{"formula": "Sn3Si", "sg": "P-4m2, no. 115", "xc": "DFT (PBE)", "density of states within about 0.4 eV of the Fermi level [states/eV per atom]": 0.073}
{"formula": "ZnCd3O4", "sg": "Pm-3m", "xc": "DFT (PBEsol)", "bulk modulus [GPa]": 152}
{"formula": "SiSn", "sg": "P3m1, no. 156", "case": "(11-20) surface, H-passivated thin film, t = 6.4 Å", "xc": "DFT (r2SCAN)", "electron affinity [eV]": 3.2}
{"formula": "C2As2Te", "sg": "P-3m1, no. 164", "case": "neutral arsenic vacancy defect (VAs), 35-atom supercell", "xc": "DFT (LDA)", "density of states within about 0.4 eV of the Fermi level [states/eV per atom]": 0.268}
{"formula": "InAlO3", "sg": "R3m, no. 160", "xc": "DFT (PBEsol)", "theoretical band gap [eV]": 2.2}
{"formula": "KBiPb", "sg": "Imma", "xc": "DFT (PBEsol)", "remark": "doubtful: the cell and its end members may not have kept one structure", "energy of mixing from KBi2 and KPb2 in the Fd-3m structure [meV/atom]": -2.407}
{"formula": "InAlN2", "sg": "I-42d, no. 122", "case": "tin on the indium site (SnIn), (001) biaxial strain ε∥ = +1.2% (ordered-cell indexing), 1 of 8 sublattice sites", "xc": "DFT (PBEsol)", "substitution energy [eV]": 0.9}
{"formula": "chromatite (CaCrO4)", "case": "(1 1 0) surface, t_film = 5.2 Å", "xc": "DFT (PBE)", "remark": "doubtful", "surface energy [J/m2]": 0.4}
{"formula": "Hf2NbCN2", "sg": "P3m1, no. 156", "case": "neutral carbon vacancy defect (VC), relative to the pure elements, supercell of 24 atoms", "xc": "DFT (PBEsol)", "formation energy [eV]": 1.6}
{"formula": "MgZnO2", "sg": "R-3m, no. 166", "case": "(10-10) surface, t_film = 4.3 Å", "xc": "PBE+D3(BJ)", "ionization energy [eV]": 3.6}
{"formula": "Y3NiPd2Al3", "sg": "P-6, no. 174", "xc": "revPBE", "remark": "doubtful: it includes the strain energy of another functional's geometry", "formation energy [eV/atom]": -0.8}
{"formula": "Hf3GeO8", "sg": "C2/m, no. 12", "xc": "DFT (PBE)", "remark": "doubtful: it includes the strain energy of another functional's geometry", "formation energy [eV/atom]": -3.0}